Calculated properties

CdO (001) surface (space group P4₂/mnm, No. 136), 7.2 Å thick layer / r2SCAN+rVV10 / specific surface energy: 1.24 J m⁻²; vs measured: CdO (Fm-3m): mean surface energy = 0.5 J/m² (rough surface enthalpy from heat of dissolution of powder, heat of solution calorimetry)
Hf4NbC5 (space group I4/mmm), (110) surface, 9.1 Å film / DFT-r2SCAN (remark: doubtful: it includes the strain energy of another functional's geometry) / specific surface energy: 1.77 J m⁻²
MgMnGe (100) surface (space group P4/nmm, No. 129), 3.9 Å thick layer / RPBE (remark: doubtful: it includes the strain energy of another functional's geometry) / specific surface energy: 1.04 J m⁻²
InAlO3 (space group R3c), (11-20) surface, 10.3 Å film / vdW-DF (remark: doubtful: it includes the strain energy of another functional's geometry) / specific surface energy: 1.20 J m⁻²
LaAgCu (space group P-6m2), (11-20) surface, 9.2 Å film / MACE-MPA-0 (machine-learned potential) / specific surface energy: 0.85 J m⁻²
4H-Ag (space group P63/mmc), (0001) surface, 7.3 Å film / PET-OMAD-S (machine-learned potential) / specific surface energy: 1.00 J m⁻²; vs measured: Ag (Fm-3m): mean surface energy = 1.14 J/m² (crystal-vapor)
Ga₃AsSb₂ (100) surface (space group I-4m2, No. 119), 8.4 Å thick layer / PBE+D4 (remark: doubtful: it includes the strain energy of another functional's geometry) / specific surface energy: 0.72 J m⁻²
InLiO (110) surface (space group P4/mmm, No. 123), 6.2 Å thick layer / DFT (LDA) / specific surface energy: 0.66 J m⁻²
Rb₂LiFeF₆ (11-20) surface (space group P-3m1, No. 164), 9.1 Å thick layer / MACE-MPA-0+D3(BJ) (machine-learned potential) / specific surface energy: 0.48 J m⁻²
WC-type NbN (11-20) surface, 8.8 Å thick layer / DFT-PBE (remark: doubtful: it includes the strain energy of another functional's geometry) / specific surface energy: 3.04 J m⁻²
hcp Co (0001) surface (space group P6₃/mmc, No. 194), 18.1 Å thick layer / MACE-MPA-0 (machine-learned potential) / specific surface energy: 2.27 J m⁻²; vs measured: Co (β (HCP), P63/mmc): mean surface energy = 2.1 J/m²
Pt₂CuAl₆ (10-10) surface (space group P-3m1, No. 164), 14.3 Å thick layer / DFT-PBE / specific surface energy: 1.51 J m⁻²
ScGa₃C₃ (11-20) surface (space group P-6m2, No. 187), 6.9 Å thick layer / DFT-r2SCAN / specific surface energy: 0.15 J m⁻²
LaScAl2O6 (space group Imm2), (100) surface, 8.0 Å film / MACE-MPA-0+D3(BJ) (machine-learned potential) / specific surface energy: 1.86 J m⁻²
cubic NiP₂ (001) surface, 8.1 Å thick layer / DFT-PBEsol / specific surface energy: 1.26 J m⁻²
Ir₄ZnAlB₄ (110) surface (space group C2/m, No. 12), 11.3 Å thick layer / DFT-PBE (remark: doubtful: it includes the strain energy of another functional's geometry) / specific surface energy: 2.49 J m⁻²
PdSb₂ (001) surface (space group Pa-3, No. 205), 12.9 Å thick layer / DFT-PBEsol / specific surface energy: 0.72 J m⁻²
ordered InP₀.₈As₀.₂ (100) surface (space group Imm2, No. 44), 6.4 Å thick layer / DFT-PBEsol (remark: doubtful: it includes the strain energy of another functional's geometry) / specific surface energy: 0.72 J m⁻²
BaAl₂Si₂ (010) surface (space group Pnma, No. 62), 6.4 Å thick layer / DFT-PBE / specific surface energy: 0.80 J m⁻²
LaSbO4 (space group Pbcn), (100) surface, 8.1 Å film / MACE-MPA-0 (machine-learned potential) / specific surface energy: 1.25 J m⁻²
ordered In₀.₄Ga₀.₆As (11-20) surface (space group R3m, No. 160), 4.2 Å thick layer / DFT-PBE / specific surface energy: 0.37 J m⁻²
Ga₂AlP₂Sb (11-20) surface (space group P3m1, No. 156), 4.0 Å thick layer / DFT-PBEsol / specific surface energy: 0.56 J m⁻²
NiSn (001) surface (space group Pnma, No. 62), 8.7 Å thick layer / SevenNet-l3i5 (machine-learned potential) / specific surface energy: 0.84 J m⁻²
GeTe (10-10) surface (space group P6₃/mmc, No. 194), 7.4 Å thick layer / SevenNet-0 (machine-learned potential) / specific surface energy: 0.19 J m⁻²
WP (space group I41md), (100) surface, 4.8 Å film / DFT-PBEsol / specific surface energy: 2.63 J m⁻²
Hg3Zn2SeTe4 (space group Cm), (010) surface, 6.7 Å film / PET-OMat-S+D3(BJ) (machine-learned potential) / specific surface energy: 0.34 J m⁻²
VMoN₂ (10-10) surface (space group P-3m1, No. 164), 4.8 Å thick layer / DFT (LDA) (remark: doubtful: it includes the strain energy of another functional's geometry) / specific surface energy: 2.50 J m⁻²
Sc2CO (space group P-6m2), (11-20) surface, 3.8 Å film / DFT-PBEsol / specific surface energy: 1.29 J m⁻²
rock-salt SrSe (110) surface, 19.7 Å thick layer / DFT (LDA) (remark: doubtful: it includes the strain energy of another functional's geometry) / specific surface energy: 0.88 J m⁻²
orthorhombic MnP (001) surface, 5.9 Å thick layer / DFT-PBE / specific surface energy: 1.95 J m⁻²
V₂RuFe (110) surface (space group P4/mmm, No. 123), 8.3 Å thick layer / DFT-PBE (remark: doubtful: it includes the strain energy of another functional's geometry) / specific surface energy: 2.57 J m⁻²
orthorhombic BaH₂ (100) surface, 16.6 Å thick layer / vdW-DF-cx (remark: doubtful: it includes the strain energy of another functional's geometry) / specific surface energy: 0.56 J m⁻²